* orthorhombic Hf$_{3}$Pt$_{2}$Si$_{3}$ (Cmcm): r2SCAN mean ε2 over 800–2500 nm (interband only, no Drude term) 25
* rhombohedral Zr$_{2}$CSe (R3m): r2SCAN mean ε2 over 800–2500 nm (interband only, no Drude term) 30